First-principles data

At the HSE06 level, a (110)-oriented surface of ZnMgS2 [Pmn2_1] (10.1 Å film) shows an ionization potential of 6.85 eV. According to HSE06, a (11-20)-oriented surface of Ga3InN2As2 [R3m] (7.2 Å film) has an ionization potential of 5.21 eV. At the mBEEF level, a 2D slab of chromium triiodide shows an ionization potential of 6.39 eV. At the PBEsol level, a (100)-oriented surface of In4TlI5 [Immm] (7.2 Å film) shows an ionization potential of 4.59 eV.